First-principles data

vanadium nitride [P$\bar{6}$m2, hexagonal], In-for-vanadium substitution (In$_{\mathrm{V}}$) by PBEsol on r2SCAN geometries (remark: not checked against measurements; a structure wasn't relaxed in its final electronic state) -> In impurity formation energy, referenced to bulk In and bulk V 6.87 eV
the reaction Cu(P(CH3)3)(Cp)* → Cu(cyclo[CCHCHCHCH])(P(CH3)3)* + H* on Cu(111) by harmonic transition-state theory on r2SCAN+rVV10//rev-vdW-DF2 (remark: the same calculation in rev-vdW-DF2 missed its lab check on barriers; an adsorbate's ring lies on the surface, and has nearly left its metal) -> log10 of the reverse rate constant in s⁻¹ at 300 °C, per site at unit coverages 1.5
SiO$_{2}$/4H-SiC (polar faces, model 4), C atom (bonded to 1 C at 1.64 Å and 3 Si at 1.90 to 1.92 Å; 3.2 Å from the defect's centre; 1.3 Å into the 4H-SiC from the interface at the Si face (0001) of 4H-SiC) at a regular C-C bond with added 2 H (charge +2; 0.1 Å into the 4H-SiC from the interface at the Si face (0001) of 4H-SiC) in a stack by PBEsol ΔSCF on HSE06 geometries (remark: atoms' shifts narrowly missed their lab check; one small model of the interface; a bond of the stack has broken; the named bond stays whole, and another breaks) -> ΔE$_{B}$(C 1s) relative to the mean E$_{B}$ inside the 4H-SiC without the defect 1.33 eV, initial-state C 1s CLS vs. the mean line of the defect-free 4H-SiC interior 1.22 eV, final-state (FS) part of the carbon 1s photoemission line shift from the interior average of the 4H-SiC in the absence of the defect 0.11 eV
amorphous InGaZnO_x (In/Ga/Zn molar ratio 1/1/2), In atom (bonded to 6 O at 2.07 to 2.27 Å), defect-free, melt-quenched sample 8 by LAK on r2SCAN geometries (remark: such values missed their lab check, which had only other elements; a learned potential made the glass) -> ¹¹⁵In quadrupolar coupling constant C_Q -160 MHz
the gas-phase dissociative ionization e⁻ + TeH(NiPr2) → TeH⁺ + NiPr2 + 2 e⁻ by ωB97M-V//ωB97X-D3(BJ) (remark: not checked against measurements) -> minimum energy thermochemically required for the reaction at 0 K 10.64 eV
SiH$_{2}$Cl$_{2}$* → SiH$_{2}$Cl* + Cl* over Si-terminated TaSi$_{2}$(10$\bar{1}$2) in the presence of 7.9 CH$_{3}$ per nm², in-plane cell area 1.53 nm² by harmonic transition-state theory on r2SCAN+rVV10//rev-vdW-DF2 (remark: the same calculation in rev-vdW-DF2 missed its lab check on clean surfaces' barriers; the surface itself rearranges; an adsorbed state may be short-lived; it may split as it lands; the layer has a lower arrangement that the search missed; the layer rearranges into a higher form than its reference, and a lower one may exist; the barrier may be far too high, as the top wasn't joined to the reactant; no saddle, as the path falls straight to the products; further bonds break past the saddle) -> log10 k$_{f}$(200 °C) in s⁻¹ -14.3, log10 k$_{f}$(300 °C) in s⁻¹ -10.0, log10 k$_{f}$(400 °C) in s⁻¹ -7.0
polar orthorhombic (Pca21) HfO$_{2}$ with Al on 6.25% of the cation sites and Ta on 6.25% of the cation sites, 0% biaxially strained (001) film, disorder represented by a single Hf$_{28}$Al$_{2}$Ta$_{2}$O$_{64}$ SQS, concerted polarization flip, polar and spacer layers exchanging roles by HSE06 on r2SCAN+rVV10 geometries (remark: not checked against measurements) -> polarization switching barrier 35.4 meV per formula unit
C [Fd-3m, cubic], substitutional manganese, charge 0, spin 1/2, about D2d symmetry, nucleus: C with 4 C at 1.54 Å, 3.57 Å from the atom with the most spin, mean of 2 alike by hybrid DFT (HSE06) -> smallest-magnitude principal component of the carbon-13 HFC tensor -0.18 MHz, ¹³C hyperfine principal value A$_{2}$ (intermediate in magnitude) -0.23 MHz, largest-magnitude principal value of the ¹³C hyperfine tensor 1.37 MHz, core-polarization contribution to the ¹³C isotropic hyperfine coupling constant -0.03 MHz